## hexagonal Sc2Fe3Al (#194)
r2SCAN meta-GGA results
magnetic moment: 0.00 μB per atom

## trigonal K3LiHg2F9 (#164)
r2SCAN meta-GGA results
magnetic moment: 0.07 μB per atom

## Mn3CuAl4 (P4/mmm)
r2SCAN meta-GGA results
magnetic moment: 0.00 μB per atom

## tetragonal Cs2AgCaCl6 (#123)
r²SCAN+rVV10 results
magnetic moment: 0.00 μB per atom

## Li2Ni3RhO8 (C2/m)
r²SCAN+U results
magnetic moment: 0.00 μB per atom

## monoclinic CaLaFeTiO6 (#7)
r²SCAN+U results
magnetic moment: 0.00 μB per atom

## tetragonal NaAg2US4 (#119)
r2SCAN meta-GGA results
magnetic moment: 0.00 μB per atom

## rhombohedral Cu3Co3Se8 (#166)
r2SCAN meta-GGA results
magnetic moment: 0.00 μB per atom

## tetragonal Y4Mg3Ru (#123)
r2SCAN meta-GGA results
magnetic moment: 0.04 μB per atom

## monoclinic Ni3Pd4Cu (#12)
r2SCAN meta-GGA results
magnetic moment: 0.50 μB per atom

## triclinic C28H30N4NiO8 (#2)
r²SCAN+rVV10 results
magnetic moment: 0.03 μB per atom

## monoclinic RbNaMnBr4 (#11)
r²SCAN+U+rVV10 results
magnetic moment: 0.00 μB per atom

## Li2MnSnS4 (Pc)
r2SCAN meta-GGA results
magnetic moment: 0.00 μB per atom

## monoclinic VNi2Pt8 (#12)
r2SCAN meta-GGA results
magnetic moment: 0.17 μB per atom

## tetragonal MgRuNbO6 (#102)
r2SCAN meta-GGA results
magnetic moment: 0.00 μB per atom

## tetragonal BaMg2IrIn (#123)
r2SCAN meta-GGA results
magnetic moment: 0.04 μB per atom

## NiSCl (Pmmn)
r²SCAN+rVV10 results
magnetic moment: 0.00 μB per atom

## tetragonal Cs4FeSe4 (#137)
r²SCAN+rVV10 results
magnetic moment: 0.44 μB per atom

## RbPuBr3 (Pnma)
r²SCAN+U results
magnetic moment: 1.20 μB per atom

## orthorhombic CoZnSn (#62)
r2SCAN meta-GGA results
magnetic moment: 0.00 μB per atom

## monoclinic MnPt6Cu5 (#10)
r2SCAN meta-GGA results
magnetic moment: 0.00 μB per atom

## monoclinic KGd2CuMo4O16 (#15)
r2SCAN meta-GGA results
magnetic moment: 0.00 μB per atom

## orthorhombic La3In4 (#71)
r2SCAN meta-GGA results
magnetic moment: 0.12 μB per atom

## tetragonal ScCoRu2C (#123)
r2SCAN meta-GGA results
magnetic moment: 0.00 μB per atom

## orthorhombic La2Ni8Sb (#38)
r2SCAN meta-GGA results
magnetic moment: 0.00 μB per atom

## rhombohedral Tl3CrU3S8 (#166)
r²SCAN+rVV10 results
magnetic moment: 0.73 μB per atom

## rhombohedral Li4Ce3AgSe8 (#166)
r2SCAN meta-GGA results
magnetic moment: 0.07 μB per atom

## SrCa7Mn5Ti3O22 (P1)
r²SCAN+U results
magnetic moment: 0.29 μB per atom

## orthorhombic ScFeC (#65)
r2SCAN meta-GGA results
magnetic moment: 0.00 μB per atom

## orthorhombic La5CoSi2 (#55)
r2SCAN meta-GGA results
magnetic moment: 0.00 μB per atom

## monoclinic Li2UHf2Se6 (#12)
r2SCAN meta-GGA results
magnetic moment: 0.31 μB per atom

## monoclinic Nb3VIr4 (#10)
r2SCAN meta-GGA results
magnetic moment: 0.10 μB per atom